Simulation summary

| Formula | System | Functional | Remark | Electronic energy of the doublet relative to the quartet [eV] |
|---|---|---|---|---|
| gaseous MnCp(CO)(SMe2)⁻ | quartet, in loosely held pieces, anion of: carbonyl(cyclopentadienyl)(dimethyl sulfide)manganese | ωB97M-V//ωB97X-D3(BJ) | a ground state's spin is unsure; spin-contaminated | 0.29 |
| gaseous Co(NH2)(cod)⁺ | quartet, cation of: amido(1,5-cyclooctadiene)cobalt | r²SCAN-D4//ωB97X-D3(BJ) | the doublet is spin-contaminated, so the true gap may differ much | 0.10 |